Within HISS, Mg-on-Hf substitutional defect near the amorphous HfO2/amorphous SiO2 heterointerface (layer: amorphous SiO2, distance from interface 2: 0.2 Å, bonded atoms: 7 O) (remark: one site in one model; shallow levels aren't counted; includes a wider rearrangement of the stack) is found to have a stable charge state at the VBM of amorphous HfO2 of 0.00 e and a stable charge state with the Fermi level at the conduction band minimum of a-HfO2 of -2 e.